DFT results

MACE-MPA-0 (machine-learned potential) gives Cs2TaVCl12 in P2/m a highest zone-center phonon frequency of the computed cell of 354.2 cm-1 and an enthalpy of mixing ΔH_mix from the C2/m end members CsVCl6 and CsTaCl6 of 2.275 meV per atom.
DFT (PBEsol) predicts that Hf2SiGeO8 in No. 119 has a highest zone-center phonon frequency of the computed cell of 978.2 cm-1 and an enthalpy of mixing ΔH_mix from the I41/amd end members HfSiO4 and HfGeO4 of 6.352 meV per atom.
DFT (PBEsol) gives SrPbCu4O6 in No. 12 (remark: doubtful: it relaxed to a cell whose proportions differ from the given one's by over 8%) a highest zone-center phonon frequency of the computed cell of 597.7 cm-1 and an enthalpy of mixing ΔH_mix from the Cmmm end members SrCu2O3 and PbCu2O3 of -4.635 meV per atom.
DFT (PBEsol) predicts that SrMg2V2O8 in R3m has a highest zone-center phonon frequency of the computed cell of 1079 cm-1.
PET-OMat-S (machine-learned potential) predicts that ZrTi4Pt in No. 65 has a highest zone-center phonon frequency of the computed cell of 258.2 cm-1 and an enthalpy of mixing ΔH_mix from the Cmmm end members Ti5Pt and Zr5Pt of -3.839 meV per atom.
SevenNet-0 (machine-learned potential) predicts that MoWRh4 in No. 2 has a highest zone-center phonon frequency of the computed cell of 210.0 cm-1 and an enthalpy of mixing ΔH_mix from the Cmcm end members MoRh2 and WRh2 of 4.011 meV per atom.
DFT (PBEsol) gives BeHg3S4 in No. 215 a highest zone-center phonon frequency of the computed cell of 480.5 cm-1, a Poisson's ratio from the Hill-averaged bulk and shear moduli of 0.348, a speed of sound (longitudinal, polycrystalline) of 3.757 km/s, a transverse wave speed c_T in a polycrystalline solid of 1.812 km/s and a Debye temperature Θ_D from the average sound velocity of 216.6 K.
vdW-DF2 predicts that Mg3ZnC4N8 in R-3m has a highest zone-center phonon frequency of the computed cell of 2049 cm-1 and an enthalpy of mixing ΔH_mix from the R-3m end members MgCN2 and ZnCN2 of -0.553 meV per atom.
MACE-MPA-0 (machine-learned potential) gives Sr2Cu3S3O2 in No. 44 a highest zone-center phonon frequency of the computed cell of 365.8 cm-1.
DFT (PBEsol) gives CaMg2AsP in No. 65 a highest zone-center phonon frequency of the computed cell of 397.2 cm-1.
MACE-MPA-0 (machine-learned potential) predicts that NaLi7O8 in No. 44 has a highest zone-center phonon frequency of the computed cell of 856.0 cm-1 and an enthalpy of mixing ΔH_mix from the P42/mnm end members LiO and NaO of 17.97 meV per atom.
PET-OMat-S (machine-learned potential) predicts that BaMo2O6 in P-31m has a highest zone-center phonon frequency of the computed cell of 718.8 cm-1.
SevenNet-0 (machine-learned potential) predicts that ScAl3Ge2Se2 in No. 139 has a highest zone-center phonon frequency of the computed cell of 277.6 cm-1.
DFT (PBEsol) predicts that CaCuAuSiSe4 in C2 has a highest zone-center phonon frequency of the computed cell of 402.1 cm-1.
DFT (PBEsol) gives BaAlGaO4 in No. 173 a highest zone-center phonon frequency of the computed cell of 922.9 cm-1.
MACE-MPA-0 (machine-learned potential) gives Hf4V4Si3Ge in No. 38 a highest zone-center phonon frequency of the computed cell of 354.2 cm-1 and an enthalpy of mixing ΔH_mix from the I4/mmm end members HfVGe and HfVSi of -1.302 meV per atom.